Simulation summary

Task: estimate the r²SCAN+rVV10 result for the reaction O-[C6H15Si]* + MoO2Cl2 → O-MoOCl2(O[C6H15Si])* at a full inhibitor layer of butyl(dimethylamino)dimethylsilane (bound by SiMe2(nBu)(NMe2) + H* → SiC6H15* + C2H7N; 2.1 per nm²) on amorphous SiO<sub>2</sub> with 4.1×10¹⁴ OH/cm² (A = 1.45 nm² per cell) (remark: one patch of a glass that a learned potential made; the slab has a lower form).
Answer: shorter reacting Si-O distance at the transition state 2.05 angstrom, larger reactive Si-O separation at the transition state 2.12 angstrom and reacting Mo–O bond distance at the saddle point 2.19 angstrom